{"compound": "HfTe2", "space_group": "P-3m1", "system": "+1% isotropic strain within the (0001) plane", "method": "rev-vdW-DF2", "remark": "without LO-TO splitting", "highest phonon wavenumber at q = 0 (without LO–TO splitting) [cm^-1]": 175}
{"compound": "In7PAs6", "space_group": "R3", "method": "DFT-PBEsol", "remark": "without LO-TO splitting", "highest phonon wavenumber at q = 0 (without LO–TO splitting) [cm^-1]": 304}
{"compound": "Cu2InAlO4", "space_group": "C2/m", "system": "-1% biaxial strain in the (001) plane", "method": "DFT-PBEsol", "remark": "without LO-TO splitting", "highest phonon wavenumber at q = 0 (without LO–TO splitting) [cm^-1]": 722}
{"compound": "TiW2CN2", "space_group": "P-6m2", "method": "PET-OMat-S (machine-learned potential)", "remark": "without LO-TO splitting", "highest phonon wavenumber at q = 0 (without LO–TO splitting) [cm^-1]": 683}
{"compound": "GeO", "system": "atomically thin sheet, in the NiO lattice", "method": "SevenNet-0 (machine-learned potential)", "remark": "without LO-TO splitting", "highest phonon wavenumber at q = 0 (without LO–TO splitting) [cm^-1]": 459}
{"compound": "Sc3Ga2N5", "space_group": "I4/mmm", "system": "on the lattice of Sc3In2N5", "method": "DFT-r2SCAN", "remark": "without LO-TO splitting", "highest phonon wavenumber at q = 0 (without LO–TO splitting) [cm^-1]": 627}
{"compound": "NbMoN2", "space_group": "Imm2", "method": "MACE-MPA-0 (machine-learned potential)", "remark": "without LO-TO splitting", "highest phonon wavenumber at q = 0 (without LO–TO splitting) [cm^-1]": 584}
{"compound": "Bi3SbS6", "space_group": "R3m", "method": "DFT (LDA)", "remark": "without LO-TO splitting", "highest phonon wavenumber at q = 0 (without LO–TO splitting) [cm^-1]": 272}